Within MACE-MPA-0 (machine-learned potential), VCo4Al3 (P4/mmm) is found to have a V/N of 11.7 Å³/atom. GaAl6Sb4As3 (R3m) (ε_biax = -1.5% in the (0001) plane) was studied in DFT-HSE06, where its theoretical bandgap equals 1.10 eV.